When Hf2Ta2Ir (I4/mmm) is calculated with r2SCAN meta-GGA, the field gradient Vzz (Ir) is -22.5 ×10²¹ V/m², the field gradient's asymmetry (Ir) is 0.00, the quadrupole coupling size (Ir) is 443 MHz and the highest NQR line (Ir) is 222 MHz.

When trigonal Rb3AgHg2F9 (P-3m1, #164) is calculated with r2SCAN meta-GGA, the field gradient Vzz (Hg) is -0.99 ×10²¹ V/m², the field gradient's asymmetry (Hg) is 0.00, the quadrupole coupling size (Hg) is 9.23 MHz and the highest NQR line (Hg) is 4.61 MHz.